DFT results

PBEsol on r2SCAN geometries predicts that an Zn atom dissolved interstitially in amorphous Ta75Si25 (largest-void insertion with ionic relaxation, mean of the per-site values) (remark: not checked against measurements; a learned potential made the glass) has a solution energy relative to bulk Zn of 1.13 eV.

PBEsol on r2SCAN+rVV10 geometries predicts that an MFM capacitor of o-phase (Pca21) Hf0.5Zr0.5O2 (001) with its NbN(001) top and bottom electrodes shorted (thickness: 8 cation planes, alloy: ordered, electrodes: NbN (B1) strained to the film, model: abrupt single-domain, P reference: cubic fluorite) (remark: not checked against measurements; the electrode is strained by up to 6.6%; the film became distorted at an interface) has an electric field in the film perpendicular to the interfaces (positive in the polarisation direction) of -6.1 MV/cm.

RPBE//rev-vdW-DF2 gives CHCN on Co/Si-terminated CoSi2(110) (remark: the same calculation in rev-vdW-DF2 missed its lab check) a formation energy w.r.t. CH4(g) + NH3(g) + H2(g) of 4.10 eV.

TASK gives an As vacancy near the interface of pseudomorphic In0.5Al0.5As on In0.5Ga0.5As(001) (5.1 Å into the In0.5Al0.5As from interface 1, at a site bonded to 2 Al + 2 In) (remark: one site in one model; one charge is only metastable; includes a wider rearrangement of the stack; the same calculation in HSE06 missed its lab check) an energy of the -1/-2 transition level relative to the valence-band edge of In0.5Ga0.5As of 1.39 eV.

ωB97M-V//ωB97X-D3(BJ) gives the gas-phase protolysis Pt(acac)2 + H2O2 → Pt(acac)(OOH) + Hacac (Hacac: acetylacetone (enol), acac: acetylacetonate) an Eckart tunneling correction factor for the highest transition state at 100 °C of 1, an Eckart tunneling correction factor for the highest transition state at 200 °C of 1, an Eckart tunneling correction factor for the highest transition state at 300 °C of 1 and an Eckart tunneling correction factor for the highest transition state at 400 °C of 1.

r2SCAN gives an In atom (bonded to 5 O at 2.05 to 2.24 Å) in amorphous In-Zn oxide (In:Zn = 1:2) (defect-free, quenched sample 4) (remark: such values missed their lab check, which had only other elements; a learned potential made the glass) a C_Q (e²qQ/h) of ¹¹⁵In of -132 MHz and an asymmetry η_Q of the quadrupole coupling tensor of 0.71.

HISS predicts that C on Si's site next to Te on Si's site in diamond cubic Si (space group Fd-3m) (net spin 1 μB at charge +1 and 0 μB at charge 0) has a mass-weighted lattice relaxation ΔQ between the +1 and 0 charge states of 0.97 amu^½ Å and a maximum ionic displacement between the +1 and 0 charge states of 0.07 Å.

r2SCAN+rVV10 predicts that the band of the antisymmetric C-H stretch of CH3 bonded to C (4 modes per cell) at the reacting site after the step O-H* + Ru(EtCp)(dmpd) → O-Ru(dmpd)* + EtCpH (dmpd = 2,4-dimethylpentadienyl) on (101) surface of α-cristobalite SiO2 with 4.9 Q³ silanols/nm² (1.6 nm² supercell) (remark: not checked against measurements; the product may have lower forms) has an IR intensity per cell with the field normal to the surface of 4.9 km/mol.

transition-state theory on rev-vdW-DF2//r2SCAN+rVV10 predicts that the reaction GeCl3* → GeCl2* + Cl* (decomposition of an adsorbed fragment; the group's Cl moves to a surface Ge atom that is two bonds from its site, and its Ge atom bonds to a surface Ge atom that is two bonds from its site) at the two atoms of one dimer (Ge-GeCl3 and Ge-Cl) on otherwise clean Si(001)-2×1, with its top layer of Ge (2.36 nm² cell) (remark: r2SCAN+rVV10 missed its lab check on barriers; a state with two lone dangling bonds may have a lower, spin-polarized form; may be too high, as neighbouring dimers tilt alike at a saddle) has a log10 of the rate constant in s⁻¹ at 400 °C of 9.1, a log10 of the rate constant in s⁻¹ at 600 °C of 10.0, a log10 of the rate constant in s⁻¹ at 800 °C of 10.5 and a log10 of the rate constant in s⁻¹ at 1000 °C of 10.9.

ωB97M-V/C-PCM//B3LYP-D4 gives the aqueous cleavage of the Sn-O bond of Sn(OH)2F-OSn(OH)3 (a cluster model of SnO2) by HF (3 further explicit waters, etchant at 1 mol/L, a path on which the metal first binds the new group) (remark: this method missed its lab check; includes the metal's uptake of water; the metal may hold too few waters; forms with a further bridge, which can be much lower, were left out) a relative free energy of the pre-cleavage intermediate carrying a new non-aqua ligand on the metal (25 °C, sum of isolated reactants set to zero) of -144.1 kJ mol⁻¹ and a ΔG(TS2, Sn–O cleavage + H transfer) vs. separated reactants at 25 °C of -87.3 kJ mol⁻¹.

PBEsol on HSE06 geometries predicts that interstitial Ru in wurtzite GaN (space group P63mc) (charge +1, spin 1/2, about Cs symmetry) (remark: this charge is never the stable one) has a total gallium spin population of 0.09 electrons, a total nitrogen spin population of 0.29 electrons and a total ruthenium spin population of 0.62 electrons.

r2SCAN predicts that S substituting for Cu at the coincidence interface of Al-terminated θ-CuAl2(001) with Ti(0001) (areal solute density 1/1.08 nm⁻², commensurate 3:15 surface cells, θ = 15°, ε(Ti) = 0.1%, -3.6%) (remark: not checked against measurements; an idealized interface, with no sites tried inside the Ti; the partner has distorted; the host has moments that may be an artifact; the interface was relaxed in a higher electronic state; the solute relaxes over 1 Å off that site) has a segregation energy from its most stable form, off the lattice sites beside an empty Cu site, in bulk CuAl2 (negative if bound) (most stable site) of -2.33 eV.

TASK on r2SCAN geometries gives cubic ZnS (F-43m) with Ga on 3.12% of the Zn sites (8.0×10²⁰ cm⁻³) (periodic array of neutral dopants, at the undoped r2SCAN lattice, no spin-orbit coupling) (remark: not checked against measurements) a calculated E_g (undoped host) of 3.821 eV and a calculated energy gap between the highest occupied and lowest unoccupied bands of the doped cell on the k-point mesh of 0.587 eV.

B3LYP-D4/C-PCM with 12 explicit outer waters predicts that [TaO(C6H5O7)(OH)2]²⁻ in aqueous solution (octahedral, singlet, ligand bound by 1 alcohol O and 2 carboxyl O, protonated at carboxyl O; ligand, in any protonation state: citrate) has a mean bond length from Ta to the ligand's alcohol O of 2.036 Å, an average bond distance between Ta and the carboxyl O of the ligand of 2.208 Å, an average Ta–O distance to the oxo ligands of 1.806 Å, a mean tantalum–oxygen distance for coordinated OH⁻ of 1.963 Å, a count of donated hydrogen bonds to outer-sphere water of 1 and a H-bond count with outer waters (solute as acceptor) of 9.

r2SCAN gives a Zn atom (bonded to 4 O; 2.50 Å from the defect) at interstitial H (charge +1; as a hydroxyl; nearest metals Zn at 2.2 Å, In at 2.5 Å, Zn at 2.5 Å, In at 2.5 Å and In at 2.6 Å) in a-InGaZnO (In:Ga:Zn = 5:1:6) (remark: such values missed their lab check; a learned potential made the glass) a QCC C_Q for Zn-67 of 18.1 MHz and an asymmetry η_Q of the quadrupole coupling tensor of 0.64.

r2SCAN+rVV10 predicts that an O atom (in C2CoNO3; bonded to C; one of 2 alike) of the adsorbed product of the step Co(CO)3(NO) → Co(CO)2(NO)* + CO on hydroxylated monoclinic HfO2(-111), with 2.3 terminal OH and 2.3 bridging OH per nm² (coverage 0.76 per nm²) (remark: the product may have lower forms) has a r(O-C) of 1.15 Å and a height along the surface normal, measured from the adsorbate-free slab's topmost heavy atom of 1.7 Å.

r2SCAN on r2SCAN+rVV10 geometries predicts that the reaction Si-O + NH3 → Si-NH2 + H-O of one molecule with one Si-O bond in Zn2SiO4 glass (at a 1.64 Å scissile bond chosen as representative, where the attacked silicon has 4 O ligands and the leaving oxygen binds 1 Si and 2 Zn at 121° and 125° to the bond) (remark: not checked against measurements; a learned potential made the glass; other bonds change too; the search is unsure in glasses with a metal) has a reactant complex energy with respect to the isolated molecule and the empty glass of 1.14 eV.

HSE06 on r2SCAN geometries predicts that a Ga atom (neighbours O at 1.82, 1.82, 1.88 and 1.91 Å; nearest metal Ga at 2.83 Å; 2.61 Å from the defect) at interstitial H (charge +1; as a hydroxyl; nearest metals Zn at 2.4 Å, Ga at 2.6 Å, In at 2.7 Å, Ga at 2.9 Å and Ga at 3.3 Å) in a-InGaZnO (In:Ga:Zn = 1:4:1) (remark: such values missed their lab check; a learned potential made the glass) has a ⁷¹Ga NMR quadrupolar coupling parameter C_Q of -22.5 MHz and an asymmetry η_Q of the quadrupole coupling tensor of 0.55.

HSE06 on r2SCAN geometries predicts that a Zn atom (bonded to 5 O; 3.32 Å from the defect) at an O vacancy holding one H (charge -1; as H on metal; the missing O was bonded to 1 In, 1 Ga and 2 Zn; nearest metals Zn at 1.9 Å, Zn at 2.0 Å, Ga at 2.0 Å, In at 2.2 Å and Zn at 2.8 Å) in a-InGaZnO (In:Ga:Zn = 1:3:6) (remark: such values missed their lab check; a learned potential made the glass; it may ionize in a larger cell; metals trap two of the electrons, and in HSE06 such forms are almost never as stable as charge +1) has a QCC C_Q for Zn-67 of 12.7 MHz.

r2SCAN+rVV10 predicts that the reaction Ge-Se + HBr → Ge-Br + H-Se of one molecule with one Ge-Se bond in GeSe2 glass (at a typical 2.65 Å bond making Ge–Se–Ge angles of 97° and 105°, target Ge bonded to 3 Se, leaving Se to 3 Ge) (remark: barely checked against measurements; a learned potential made the glass; probably about 0.2 eV too low, to judge by coupled cluster on molecules; the attacked bond doesn't fully break) has a ΔE‡ (relative to the separated gas molecule and glass) of 1.06 eV and an activation energy relative to the molecule's lowest-energy state next to the bond of 0.99 eV.

r2SCAN+rVV10 predicts that SiMe3Cl adsorbed on bare WC(0001), ending in W (coverage 1.14 per nm², intact) (remark: at best metastable, as a reacted form is lower in r2SCAN+rVV10) has an E_def,surf of 0.04 eV, an E_def(adsorbate) of 0.06 eV, an adsorbate-surface interaction energy E_int at the adsorbed geometry of -0.84 eV and a non-local van der Waals contribution to the adsorption energy of -0.47 eV.

HSE06 on r2SCAN+rVV10 geometries gives (Mg, Si) co-doped layered hexagonal AlN with 8.33% Mg and 8.33% Si on the cation sites, layers held flat (-2% biaxial strain relative to the wurtzite phase's (0001) plane, one Al40Mg4Si4N48 SQS cell) (remark: this method missed its lab check) a calculated electronic band gap (counting any defect levels) of 4.67 eV.

DD-r2SCAN gives a Nb_In center in zincblende InP (spin magnetic moments of 1 and 2 μB in charge states +1 and 0, respectively) a transition level ε(+/0) measured from the VBM of 0.63 eV and a transition level ε(+/0) measured down from the CBM of 0.85 eV.

BEEF-vdW + harmonic transition-state theory on rescaled rev-vdW-DF2 geometries and vibrations predicts that C diffusion into the Si-terminated ZrSi2(021) surface (axes c < a < b, 1.6 C atoms/nm², from its most stable site up to 2.58 Å deep to that 2.58 to 5.16 Å deep) (remark: not checked against measurements; a host atom moved far off its site) has a decimal logarithm of the rate constant k in reciprocal seconds at 200 °C of -11.7, a decimal logarithm of the rate constant k in reciprocal seconds at 300 °C of -7.4 and a decimal logarithm of the rate constant k in reciprocal seconds at 400 °C of -4.4.

PBEsol ΔSCF on r2SCAN+rVV10 geometries gives a Sn atom (bonded to 4 N, and to O of the surface) of intact adsorbed Sn(NMe2)4 on MgO(100) (clean surface) (areal coverage of 0.71 per square nanometer) (remark: its lab check passed, but had no case like this; its calibration, in a metal, may not carry over) a Sn 3d5/2 binding energy (referenced to the vacuum level of the adsorbate-free surface, calibrated to one measured line) of 490.76 eV.

r2SCAN predicts that a Ga atom (bonded to 4 O; 2.42 Å from the defect) at an O vacancy (charge +2; the missing O was bonded to 2 Ga and 1 Zn; nearest metals Ga at 2.3 Å, Zn at 2.3 Å, Ga at 2.4 Å, Ga at 3.1 Å and Ga at 3.4 Å) in amorphous Ga-Zn oxide (Ga:Zn = 2:1) (remark: such values missed their lab check; a learned potential made the glass) has a ⁷¹Ga NMR quadrupolar coupling parameter C_Q of 13.2 MHz and an asymmetry η_Q of the quadrupole coupling tensor of 0.44.

r2SCAN gives a Zn atom (bonded to 4 O; 3.68 Å from the defect) at an O vacancy (charge +2; the missing O was bonded to 2 In and 1 Ga; nearest metals In at 2.2 Å, Ga at 2.8 Å, In at 3.0 Å, Zn at 3.2 Å and Ga at 3.3 Å) in amorphous In-Ga-Zn oxide (In:Ga:Zn = 1:3:2) (remark: not checked against measurements; a learned potential made the glass; without the cell's charged background, about 0.2 eV higher per unit of positive charge; with the core hole its sign may differ) an initial-state Zn 1s binding energy relative to the average for zinc in the defect-free film of 0.07 eV and an initial-state Zn 1s core-level binding energy shift relative to the same atom in the defect-free structure of 0.05 eV.

HISS predicts that interstitial H in amorphous In-Sn-Zn oxide (In:Sn:Zn = 4:1:1) (150-atom sample no. 6) (remark: a learned potential made the glass; not checked against measurements) has a level depth E_C − ε(+1/-1) with each charge at its own most stable site (charge -1 limited to the hydride form) of -1.18 eV and a (+1/-1) charge transition level below the conduction band minimum, between the most stable site of each charge state of -0.74 eV.

optB88-vdW//rev-vdW-DF2 gives CF2C(O)CHC(CF3)O* → CF3C(O)CHC(CF)O* + F* on Al/Cu-terminated θ-CuAl2(101) (remark: the same calculation in rev-vdW-DF2 missed its lab check; the saddle has no imaginary mode on a rigid slab) an activation barrier relative to the adsorbed reactant of 0.21 eV.

HSE06 on r2SCAN+rVV10 geometries gives antipolar orthorhombic (Pbca) ZrO2 with K on 6.25% of the cation sites and compensating vacancies on 4.69% of the O sites (stress-free, one quasi-random Zr30K2O61 cell) (remark: not checked against measurements; a more distorted form of the stress-free polar phase is lower) a ΔE relative to the polar Pca2_1 phase of -19.6 meV per formula unit.

r2SCAN predicts that an Al_i center in α-Al2O3 (space group No. 167) (spin-polarized, total moment 0 μB at charge state -1 and 1 μB at charge state -2, not the lowest-energy structure but a metastable one at charge state -1) (remark: a lower electronic state was found; from an extrapolated curve; such barriers missed their lab check, and real ones can be far lower) has a classical barrier for electron capture at charge state -1 (configuration-coordinate diagram) of 0.34 eV and a Marcus barrier for electron capture in charge state -1 of 0.26 eV.

PBEsol gives the band of the O-H stretch of OH bonded to Ga (mixed with the O-H stretch of OH bonded to In and Zr; one mode per cell) at the reacting site after the step O-ZrCl3* + H2O → O-ZrCl2(OH)* + HCl (earlier: ZrCl4 binds at O-H and loses Cl as HCl) on amorphous InGaZnO4 with 6.9 OH/nm² (1.2 nm² supercell) (remark: one small patch, and a learned potential made the glass; other bonds also changed, which the equation doesn't show; the product may have lower forms) an average bond length for the stretching mode of 0.972 Å.